Simulation summary

DFT-PBE gives YTaP2Cl2 (space group R-3m) an enthalpy of formation of -0.6 eV atom⁻¹.
DFT-PBE predicts that Ni2Ru3 (space group P-3m1, trigonal) has an enthalpy of formation of 0.6 eV atom⁻¹.
DFT-PBE predicts that Mn6AlGaC2 (space group P4/mmm) has an enthalpy of formation of -0.2 eV atom⁻¹.
DFT-r2SCAN gives Cd3S2Se (space group P-3m1, trigonal) an enthalpy of formation of -0.7 eV atom⁻¹.
SevenNet-0 (machine-learned potential) gives Ti4Cr2CN (space group P-3m1) an enthalpy of formation of -0.7 eV atom⁻¹.
DFT-PBEsol predicts that Hf2MoTi2N5 (space group Imm2) (remark: doubtful: it includes the strain energy of another functional's geometry) has an enthalpy of formation of -1.6 eV atom⁻¹.
DFT (LDA) predicts that ordered AlP0.5As0.25Sb0.25 (space group Cm, monoclinic) has an enthalpy of formation of -0.5 eV atom⁻¹.
SevenNet-l3i5 (machine-learned potential) predicts that Sr3Ti2SnO9 (space group P4/mmm) has an enthalpy of formation of -2.8 eV atom⁻¹.
DFT (LDA) gives TiPSe3 (space group R-3, rhombohedral) (remark: doubtful: it includes the strain energy of another functional's geometry) an enthalpy of formation of -0.6 eV atom⁻¹.
DFT-PBE gives Ni8GeSi7 (space group Pm) an enthalpy of formation of -0.5 eV atom⁻¹.
revTPSS gives ordered PbGe2.5Si2.5 (space group P3m1, trigonal) (remark: doubtful: it includes the strain energy of another functional's geometry) an enthalpy of formation of 0.2 eV atom⁻¹.
PET-MAD-S 1.6 (machine-learned potential) predicts that W3MoSSe7 (space group P3m1) (remark: doubtful: it includes the strain energy of another functional's geometry) has an enthalpy of formation of -0.7 eV atom⁻¹.
DFT-PBEsol gives FeAgSrO3 (space group P2/m, monoclinic) an enthalpy of formation of -1.5 eV atom⁻¹.
PBE+D3(BJ) predicts that H4MgCdO4 (space group C2/m) has an enthalpy of formation of -1.4 eV atom⁻¹.
SevenNet-l3i5 (machine-learned potential) gives Bi2Ag3SbTe6 (space group P-3m1, trigonal) an enthalpy of formation of -0.1 eV atom⁻¹.
rSCAN gives platinum digermanide (space group Pnnm, orthorhombic) (remark: doubtful: it includes the strain energy of another functional's geometry) an enthalpy of formation of -0.3 eV atom⁻¹.
rev-vdW-DF2 gives PtHfTe4 (space group P2/m, monoclinic) an enthalpy of formation of -0.5 eV atom⁻¹.
DFT-PBEsol predicts that CdNiLa2Sb4 (space group P-4m2, tetragonal) has an enthalpy of formation of -0.7 eV atom⁻¹.
PBE+D3(BJ) predicts that ordered BiSbSe1.5Te1.5 (space group R3m, rhombohedral) has an enthalpy of formation of -0.3 eV atom⁻¹.
PET-OMAD-S (machine-learned potential) gives Al2Ga3InN6 (space group P3m1, trigonal) an enthalpy of formation of -0.8 eV atom⁻¹.
DFT-PBE predicts that tantalum hemicarbide (space group Fd-3m, cubic) has an enthalpy of formation of -0.5 eV atom⁻¹. In experiments on Ta2C (P-3m1), the formation enthalpy is -51 kcal/mol (298 K).
DFT (LDA) predicts that Sn6S3SeTe2 (space group C2/m) has an enthalpy of formation of -0.4 eV atom⁻¹.
DFT (LDA) predicts that Hf4In2CN (space group P-3m1) (remark: doubtful: it includes the strain energy of another functional's geometry) has an enthalpy of formation of -1.0 eV atom⁻¹.
optB88-vdW gives WNbS4 (space group P-6m2, hexagonal) an enthalpy of formation of -1.2 eV atom⁻¹.
WC gives GaZn2LaAs (space group P4/nmm, tetragonal) an enthalpy of formation of -0.5 eV atom⁻¹.
MACE-MPA-0 (machine-learned potential) predicts that PbMgCSe (space group R3m, rhombohedral) has an enthalpy of formation of 0.5 eV atom⁻¹.
PET-OMAD-S (machine-learned potential) gives HfNb3Si2C6 (space group P3m1) an enthalpy of formation of 0.0 eV atom⁻¹.
DFT (LDA) predicts that perovskite-type rubidium niobate (space group Amm2, orthorhombic) (remark: doubtful: it includes the strain energy of another functional's geometry) has an enthalpy of formation of -2.8 eV atom⁻¹.
DFT-PBE predicts that PtCu5Al2 (space group R-3m) has an enthalpy of formation of -0.3 eV atom⁻¹.
PBE+U predicts that Mn3NaO6F (space group R-3, rhombohedral) has an enthalpy of formation of -1.8 eV atom⁻¹.
SevenNet-0 (machine-learned potential) gives SnPbLa2O6 (space group R-3, rhombohedral) an enthalpy of formation of -2.4 eV atom⁻¹.
RPBE gives SnZnPd2La2 (space group Pc, monoclinic) (remark: doubtful: it includes the strain energy of another functional's geometry) an enthalpy of formation of -0.7 eV atom⁻¹.